First-principles data

Ba<sub>2</sub>Ga<sub>3</sub>Al<sub>5</sub> (Ibam, no. 72) by DFT-r2SCAN → unscreened plasma energy of free electrons 3.49 eV, least unscreened plasma energy over polarisations 2.03 eV, lowest plasmon 12.05 eV, sunlight absorbed by an opaque piece 40 %, daylight through a 10 nm film 13 %, width of hyperbolic range 0.00 eV
AuGaO<sub>2</sub> (R-3m, no. 166) by DFT-r2SCAN → electron density of states mass 0.42 m_e, effective density of conduction states at 300 K 6.7e+18 per cm³, distance to the next conduction band 4.08 eV, hole mass 0.46 m_e, hole density of states mass 2.1 m_e, effective density of valence states at 300 K 7.6e+19 per cm³
YMgNi<sub>10</sub> (Pmmm, no. 47) by DFT-r2SCAN → resistivity times mean free path along worst axis 13.6 ×10⁻¹⁶ Ω m², spin polarisation of current 18 %
SiBPN<sub>4</sub> (R3, no. 146) by DFT-r2SCAN → electron mass (in the ab plane) 2.1 m_e, electron mass (along c) 1.4 m_e
RbAgTiF<sub>6</sub> (P312, no. 149) by DFT-r2SCAN → electron density of states mass 18 m_e, effective density of conduction states at 300 K 1.8e+21 per cm³, distance to the next conduction band 0.05 eV, hole mass 39 m_e, hole density of states mass 33 m_e, effective density of valence states at 300 K 4.8e+21 per cm³
Sr<sub>2</sub>CoRuO<sub>6</sub> (C2/m, no. 12), 99Ru Mössbauer spectrum by DFT-r2SCAN → isomer shift against Ru metal (Ru) 0.04 mm/s, quadrupole coupling (Ru) 0.45 mm/s, field gradient Vzz (Ru) 5.77 ×10²¹ V/m², field gradient's asymmetry (Ru) 0.29
Ba<sub>2</sub>VBr<sub>6</sub> (P2<sub>1</sub>/c, no. 14) by r2SCAN+U+rVV10 → nearest neighbours (V–Br) 2.63 Å, nearest neighbours (Ba–Br) 3.24 Å
ScTiGe4 (Amm2) by DFT-r2SCAN → quadrupole coupling size (Ti) 5.45 MHz, highest NQR line (Ti) 1.10 MHz
Ta4WIr5 (P4/mmm) by DFT-r2SCAN (remark: metallic, and in good metals electrons carry most of the heat) → bulk over shear modulus 2.35, longitudinal sound speed 4.93 km/s, transverse sound speed 2.57 km/s, mean sound speed 2.87 km/s, Debye temperature 342 K, minimum lattice thermal conductivity 0.90 W/(m K)
BaGaN (Cmcm, no. 63) by DFT-r2SCAN → computed band gap 0.00 eV
Mn<sub>2</sub>Co<sub>2</sub>IrPtGa<sub>2</sub> (P-4m2, no. 115) by DFT-r2SCAN → shear modulus 76.5 GPa, Young's modulus 202 GPa, Poisson ratio 0.32, density 11.9 g/cm³, hydrostatic bulk modulus 188 GPa, universal anisotropy index 1.9
CaS<sub>2</sub>O<sub>3</sub>·6H<sub>2</sub>O (P-1, no. 2) by r2SCAN+rVV10 → elastic constant (C45) -1.0 GPa, elastic constant (C46) 2.4 GPa, elastic constant (C56) 2.5 GPa
CaPdSi (Pnma, no. 62) by DFT-r2SCAN → interband ε2 (3 eV) 10, interband ε2 (5 eV) 6.2
Ca<sub>2</sub>TiPt<sub>3</sub>Ge<sub>4</sub> (P-4m2, no. 115) by DFT-r2SCAN → states at Fermi level with spin-orbit coupling 0.40 per eV per atom
PtSe<sub>4</sub> (P2<sub>1</sub>/c, no. 14) by r2SCAN+rVV10 → interband ε2 (0.5 eV) 9.4, interband ε2 (0.75 eV) 10, interband ε2 (1 eV) 12, interband ε2 (1.25 eV) 10, interband ε2 (1.5 eV) 10, interband ε2 (2 eV) 16
Na<sub>2</sub>EuIO<sub>6</sub> (P2<sub>1</sub>/c, no. 14) by DFT-HSE06 → computed band gap 3.21 eV
PaHSeBr (R3m, no. 160) by r2SCAN+rVV10 → volume 22.7 Å³/atom
SrIrV2O8 (P-3m1) by DFT-r2SCAN → density 4.79 g/cm³
RbPbScF<sub>6</sub> (Imma, no. 74) by DFT-r2SCAN → field gradient Vzz (Sc) 4.76 ×10²¹ V/m², field gradient's asymmetry (Sc) 0.18, quadrupole coupling size (Sc) 25.3 MHz, highest NQR line (Sc) 5.40 MHz
Li2Cu3SbO8 (R-3) by DFT-r2SCAN → computed band gap 0.69 eV
Y<sub>4</sub>PtSeS<sub>2</sub> (P2/m, no. 10) by DFT-r2SCAN → plasma frequency 2.94 eV, rms Fermi velocity 3.94 ×10⁵ m/s, resistivity times mean free path 23.8 ×10⁻¹⁶ Ω m², lowest plasma frequency 2.72 eV, highest plasma frequency 3.30 eV, resistivity times mean free path along best axis 19.8 ×10⁻¹⁶ Ω m²
ZrAl<sub>2</sub>Ge (I4/mmm, no. 139) by DFT-r2SCAN → mean interband ε2 from 800 to 2500 nm 24
Sr2Mn3O8 (C2/m) by r2SCAN+U → hole mass (at 4° from a) 2.8 m_e, hole mass (along b) 2.9 m_e, hole mass (at 4° from the normal to the ab plane) 12 m_e
SrCuCoF<sub>6</sub> (C2, no. 5) by r2SCAN+U → gap slope with pressure -16.4 meV/GPa, computed gap slope with log volume 1.13 eV, computed least direct gap slope with log volume 1.14 eV, log moment slope with log volume 0.02, hydrostatic bulk modulus 68.6 GPa